DFT results

TM gives the (001) facet of RbInPo (space group Cmcm) (thickness t = 8.3 Å) (remark: doubtful: it includes the strain energy of another functional's geometry) a surface energy per unit area of 0.33 J/m².